Computed values

Compound & Symmetry & Case & Method & Remark & Result & expt. \\
\hline
AgAu5 & Amm2, orthorhombic & - & r2SCAN & - & lattice constant a 4.835 Å; lattice constant b 2.879 Å; lattice constant c 15.10 Å & - \\
FeNi & - & film with its surfaces parallel to the (110) planes, about 9 Å thick ({100} on the underlying cubic axes), with Co for the outermost Fe & PBEsol & - & density of states within about 0.2 eV of the Fermi level 1.014 states/eV per atom; spin polarisation near the Fermi level -74.00 %; largest spin moment on one atom 2.618 μB & - \\
NiRu5 & R32, rhombohedral & - & BEEF-vdW & - & density of states within about 0.2 eV of the Fermi level 1.009 states/eV per atom & - \\
Zr3CoGe2 & Pnma & (100) surface, 16.0 Å film & HSEsol & - & density of states within about 0.2 eV of the Fermi level 0.507 states/eV per atom & - \\
Co2ZrHf5 & Cm, monoclinic & - & HSE06 & - & formation energy -0.04 eV/atom & - \\
SnPtMg4 & R-3m, rhombohedral & In incorporated on the Mg sublattice (10-fold site), 6.25% In & r2SCAN+SOC & doubtful: the k-mesh, or the interpolation on it, may be too coarse & density of states within about 0.4 eV of the Fermi level 0.348 states/eV per atom & - \\
SrCuRhSb2 & P4/nmm & (100) surface, 6.8 Å film & PET-OMAD-S (machine-learned potential) & - & surface energy 0.74 J/m2 & - \\
ZrHfS2Se2 & P21/m, monoclinic & - & LDA & - & calculated widest gap near the Fermi level 0.503 eV; calculated gap between filled and empty levels 0.503 eV & - \\
Pd3Co3V4 & Pm, monoclinic & - & HISS & - & magnetic moment 1.21 μB/atom & - \\
1T-TiS2 & P-3m1 & Ba substituting for Ti, 25% Ba & HSE06+D3(BJ) & - & calculated widest gap near the Fermi level 0.515 eV; calculated gap between filled and empty levels 0.515 eV & undoped TiS2 (C6, P-3m1): optical gap 0.7 eV (298 K, Ti1+xS2, x near 0) \\
GaCuSr2 & R3m, rhombohedral & (11-20) slab, 4.3 Å film & r2SCAN & - & work function 2.74 eV & - \\
La6In2Sb & P-62m & (10-10) surface, 15.1 Å film & HSE06 & - & work function 2.91 eV & - \\